Calculated properties

formula & space group & system & theory & remark & result & experiment \\
\hline
Cd$_{3}$SnSe$_{3}$Te & Amm2 & with the lattice vectors of Pb$_{3}$SnSe$_{3}$Te & r2SCAN+rVV10 & - & near-Fermi-level density of states (DOS, window half-width ≈ 0.2 eV) 0.072 states/eV per atom & - \\
NaCl-type indium monophosphide & - & +2.4% [110] uniaxial strain & PBEsol+SOC & - & near-Fermi-level density of states (DOS, window half-width ≈ 0.2 eV) 0.549 states/eV per atom; mean carrier speed at the Fermi energy 7.228 10⁵ m/s & - \\
lithium tetrathioantimonate (Li$_{3}$SbS$_{4}$) & I4/mmm & at p = 6 GPa & PBEsol & - & near-Fermi-level density of states (DOS, window half-width ≈ 0.2 eV) 0.474 states/eV per atom & - \\
Ce$_{2}$O$_{2}$Cl$_{5}$ & Cmmm & biaxial ε$_{∥}$ = -0.75%, (010) plane & r2SCAN & doubtful & near-Fermi-level density of states (DOS, window half-width ≈ 0.2 eV) 0.751 states/eV per atom & - \\
Ta$_{2}$AgO$_{6}$ & P$\bar{1}$ & - & PBEsol & doubtful: a missing or small moment may come from starting with too little spin, or none & near-Fermi-level density of states (DOS, window half-width ≈ 0.2 eV) 0.292 states/eV per atom & - \\
Ti$_{2}$GeN & P6$_{3}$/mmc & under +4.5% shear between [0001] and [1$\bar{1}$00] & PBEsol & - & near-Fermi-level density of states (DOS, window half-width ≈ 0.2 eV) 0.517 states/eV per atom; energy difference ΔE with respect to the unstrained lattice 10.38 meV/atom; shear stress component 5.982 GPa & - \\
PdIn$_{5}$ & P4/mmm & -0.75% [110] uniaxial strain & OFR2 & - & near-Fermi-level density of states (DOS, window half-width ≈ 0.2 eV) 0.386 states/eV per atom & - \\
NbVB6 & Cm & on the lattice of MnVB6 & r2SCAN & - & near-Fermi-level density of states (DOS, window half-width ≈ 0.2 eV) 0.139 states/eV per atom & - \\
Ga$_{3}$BP$_{2}$Sb$_{2}$ & Cm & under +1.5% shear between [100] and [010] & r2SCAN & - & near-Fermi-level density of states (DOS, window half-width ≈ 0.2 eV) 0.025 states/eV per atom; energy difference ΔE with respect to the unstrained lattice 0.806 meV/atom; shear stress component 0.807 GPa & - \\
TcPt$_{3}$O$_{6}$ & Cmmm & (010) plane strained biaxially by +3%, remaining dimensions unchanged & vdW-DF3-opt1 & - & near-Fermi-level density of states (DOS, window half-width ≈ 0.2 eV) 0.490 states/eV per atom; energy difference ΔE with respect to the unstrained lattice 30.40 meV/atom; ⟨σ$_{∥}$⟩ (tension positive) 14.07 GPa & - \\
Zr2Co2Li & Immm & -3% uniaxial strain along [010], other dimensions held & r2SCAN & doubtful: the average over energy may be far from the value at the Fermi level itself, and can even change the other way & near-Fermi-level density of states (DOS, window half-width ≈ 0.2 eV) 0.771 states/eV per atom & - \\
Zr2Ag2Mg3Sn & Fmmm & on the lattice of Zr2Ag2In3Sn & HISS & - & near-Fermi-level density of states (DOS, window half-width ≈ 0.2 eV) 0.523 states/eV per atom & - \\
L12 NbRu$_{3}$ & - & - & MGGAC & - & near-Fermi-level density of states (DOS, window half-width ≈ 0.2 eV) 1.068 states/eV per atom; mean carrier speed at the Fermi energy 5.111 10⁵ m/s & - \\
Al$_{3}$Mo$_{2}$Cu & P4/mmm & biaxial ε$_{∥}$ = +2%, (001) plane & TASK & - & near-Fermi-level density of states (DOS, window half-width ≈ 0.2 eV) 0.474 states/eV per atom & - \\
BaNiBi$_{2}$ & Cmcm & - & r2SCAN & - & near-Fermi-level density of states (DOS, window half-width ≈ 0.2 eV) 0.367 states/eV per atom & - \\
Cu7Sn & Fm-3m & - & PBEsol & - & near-Fermi-level density of states (DOS, window half-width ≈ 0.2 eV) 0.300 states/eV per atom & - \\
ZrPd$_{2}$Al & P6$_{3}$/mmc & - & HSE06 & - & near-Fermi-level density of states (DOS, window half-width ≈ 0.2 eV) 0.461 states/eV per atom & - \\
Rh$_{5}$Pt & P$\bar{6}$2m & with the lattice vectors of Pd$_{5}$Pt & r2SCAN & - & near-Fermi-level density of states (DOS, window half-width ≈ 0.2 eV) 1.899 states/eV per atom; VRH shear modulus G 75.55 GPa; VRH Young's modulus 200.0 GPa; elastic tensor component C$_{11}$ 361.5 GPa; elastic tensor component C$_{12}$ 117.1 GPa; elastic tensor component C$_{13}$ 122.6 GPa & - \\
ordered Mg$_{0.25}$Hg$_{0.75}$S$_{0.5}$Se$_{0.5}$ & R3m & - & r2SCAN & - & near-Fermi-level density of states (DOS, window half-width ≈ 0.2 eV) 0.390 states/eV per atom & - \\
CaAg$_{2}$Ga$_{3}$ & P6/mmm & - & LDA & - & near-Fermi-level density of states (DOS, window half-width ≈ 0.2 eV) 0.285 states/eV per atom & - \\
ErPdAs2 & P4/nmm & - & HSE06 & not the ground state & near-Fermi-level density of states (DOS, window half-width ≈ 0.2 eV) 1.125 states/eV per atom; spin polarization near the Fermi level -63.11 %; highest spin moment of any atom 2.508 μB & - \\
RuNiCu & Imm2 & +1.6% [010] uniaxial strain & PBEsol & - & near-Fermi-level density of states (DOS, window half-width ≈ 0.2 eV) 1.543 states/eV per atom; mean carrier speed at the Fermi energy 2.050 10⁵ m/s; energy difference ΔE with respect to the unstrained lattice 1.121 meV/atom; uniaxial normal stress (compression negative) 1.896 GPa & - \\
Fe$_{3}$CoPdNi & P3m1 & - & r2SCAN & - & near-Fermi-level density of states (DOS, window half-width ≈ 0.2 eV) 0.637 states/eV per atom; spin polarization near the Fermi level -59.19 %; highest spin moment of any atom 3.024 μB; orbital contribution to the magnetic moment of the most magnetic element 0.055 μB & - \\
Ti$_{2}$Fe$_{7}$ & Fmmm & - & PBEsol & doubtful & near-Fermi-level density of states (DOS, window half-width ≈ 0.2 eV) 1.070 states/eV per atom & - \\
Pt$_{3}$Ag$_{5}$ & R$\bar{3}$m & - & r2SCAN+rVV10 & doubtful & near-Fermi-level density of states (DOS, window half-width ≈ 0.2 eV) 0.345 states/eV per atom & - \\
Mn$_{2}$Sn & P$\bar{6}$2m & with the lattice vectors of Mn$_{2}$Ge & r2SCAN & - & near-Fermi-level density of states (DOS, window half-width ≈ 0.2 eV) 0.373 states/eV per atom; spin polarization near the Fermi level -27.41 %; highest spin moment of any atom 3.072 μB & - \\
ordered In$_{0.25}$Ga$_{0.75}$Ni & R$\bar{3}$m & +1.5% [11$\bar{2}$0] uniaxial strain & PBEsol & - & near-Fermi-level density of states (DOS, window half-width ≈ 0.2 eV) 0.439 states/eV per atom; energy difference ΔE with respect to the unstrained lattice 0.984 meV/atom; uniaxial normal stress (compression negative) 1.640 GPa & - \\
TiRuAl$_{5}$ & P4/mmm & biaxial ε$_{∥}$ = -1%, (001) plane & LAK & - & near-Fermi-level density of states (DOS, window half-width ≈ 0.2 eV) 0.356 states/eV per atom & - \\
MnCo2Mg3 & P4/mmm & on the lattice of MnCo2Tl3 & LDA & - & near-Fermi-level density of states (DOS, window half-width ≈ 0.2 eV) 1.041 states/eV per atom; spin polarization near the Fermi level -66.38 %; highest spin moment of any atom 4.421 μB & - \\
ZrNbSi$_{2}$Bi$_{2}$ & P4mm & - & mBEEF & doubtful & near-Fermi-level density of states (DOS, window half-width ≈ 0.2 eV) 0.291 states/eV per atom & - \\
Cr$_{3}$Au & Cmmm & - & PBEsol & not the ground state; doubtful & near-Fermi-level density of states (DOS, window half-width ≈ 0.2 eV) 0.956 states/eV per atom; mean carrier speed at the Fermi energy 3.275 10⁵ m/s & - \\
Mn4N & Pm-3m & - & HSE06 & doubtful & near-Fermi-level density of states (DOS, window half-width ≈ 0.2 eV) 0.214 states/eV per atom; spin polarization near the Fermi level -7.53 %; highest spin moment of any atom 4.125 μB & ordered moment 3.8 μB (for Mn, 1a site) \\